| Crystal | Method | Remark | Result |
|---|---|---|---|
| cubic ZnS(100) on top of KF(100) | r²SCAN+rVV10 | - | work of separation 0.626 J/m²; smallest cross-interface atomic separation 2.05 angstrom; interface dipole Δ 2.41 eV |
| BaSe3(100) on top of Ag2BaS2(0001) | r²SCAN+rVV10 | - | work of separation 0.536 J/m²; smallest cross-interface atomic separation 2.68 angstrom; interface dipole Δ -0.00595 eV |
| MoP(0001) on top of PbTi3O7(001) | r²SCAN+rVV10 | this method failed a lab check: work of separation | work of separation 2.23 J/m² |
| AuZn(110) on top of Li2CN2(213) | r²SCAN+rVV10 | this method failed a lab check: work of separation | work of separation 0.555 J/m² |
| SrCO3(100) on top of Ba3V2O8(0001), lattice match 2 | r²SCAN+rVV10 | - | work of separation 0.494 J/m²; smallest cross-interface atomic separation 2.60 angstrom; interface dipole Δ 1.33 eV |
| BaPbO3(121) on top of BaF2(110) | r²SCAN+rVV10 | - | work of separation 0.636 J/m²; smallest cross-interface atomic separation 2.59 angstrom; interface dipole Δ 1.75 eV |
| VB(111) on top of Au(111) | r²SCAN+rVV10 | - | work of separation 2.90 J/m²; smallest cross-interface atomic separation 2.16 angstrom; contact potential difference Φ(VB) − Φ(Au) -0.554 eV |
| Co2MnGe(110) on top of Sc2Se3(001) | r²SCAN+rVV10 | this method failed a lab check: work of separation | work of separation 1.78 J/m² |
| Al2O3(100) (β-gallia type)/CuAu(101) interface | r²SCAN+rVV10 | this method failed a lab check: a work of adhesion's change between two substrates | work of separation 0.600 J/m²; work of adhesion Wad (at most 2γ_metal) 0.596 J/m²; contact angle θ 125 deg |
| R-3 CrBr3(0001) on Fd-3m Si(110) | r²SCAN+rVV10 | - | work of separation 0.215 J/m²; smallest cross-interface atomic separation 3.31 angstrom; interface dipole Δ 0.109 eV |
| Fm-3m ScSe(100) on P6/mmm CoSn(0001) | r²SCAN+rVV10 | - | work of separation 2.00 J/m²; smallest cross-interface atomic separation 2.27 angstrom; contact potential difference Φ(ScSe) − Φ(CoSn) -1.55 eV |
| Ru7B3(0001) on top of Pd(111) | r²SCAN+rVV10 | - | work of separation 4.34 J/m²; smallest cross-interface atomic separation 2.50 angstrom; contact potential difference Φ(Ru7B3) − Φ(Pd) -0.621 eV |